DFT results

| Formula | Symmetry | System | experiment | Method | Remark | Result |
|---|---|---|---|---|---|---|
| CdSe5Sn4 | - | (001) film, t_film ≈ 15 Å, surface ∥ parent {100}_cubic | - | LDA | - | theoretical VBM–CBM gap 0.00 eV |
| S5Se3Sn2V2 | #6 | As on the Se site (site 2 of 3), 1/6 substitution | - | rVV10 | doubtful: the cells may differ in a second way, such as a distortion that only some of them made, so their differences needn't come from the stated change | DOS near E_F (about ±0.4 eV) 0.485 states/eV per atom; near-E_F spin polarization 40.37 % |
| MgCd2HgSe4 | Pmm2 | neutral Hg vacancy, 32-atom cell | - | LDA | - | theoretical largest gap near E_F 0.723 eV; theoretical HOMO-LUMO energy gap ΔE_HL 0.000 eV |
| In2Se | #164 | Cd on the In site, 1/18 substitution | - | r²SCAN | - | a 4.147 Å; unit cell dimension c 5.489 Å; average of the 6 shortest interatomic distances from the doping site 3.005 Å; ΔV_atom/V_atom -1.538 % |
| HfMgO7Ti2 | #5 | F on the O site (site 1 of 4), 1/21 substitution | - | PBEsol+DMFT | - | maximum dynamically screened moment of a d shell in the paramagnetic state 0.902 Bohr magnetons; largest equal-time local magnetic moment of any d shell 1.355 Bohr magnetons |
| WOCl4 | I4 | Ta substituting for W, 1 in 5 | - | HSE06 | doubtful: it includes the strain energy of another functional's geometry | substitution energy E_sub -0.83 eV |
| Fe3O4 | #141 | - | Fe3O4 (Fd-3m): ordered moment = 3.7 μB (powder, for Fe, 298 K, B (octahedral) site, room temperature uncertain) | r²SCAN | - | DOS near E_F (about ±0.4 eV) 0.484 states/eV per atom; near-E_F spin polarization -99.81 %; maximum site-projected spin moment 4.038 Bohr magnetons |
| Al4Ga3P6Sb | #160 | neutral Sb antisite on the P site (site 4 of 6), 42-atom supercell | - | PBEsol | - | DOS near E_F (about ±0.4 eV) 0.070 states/eV per atom |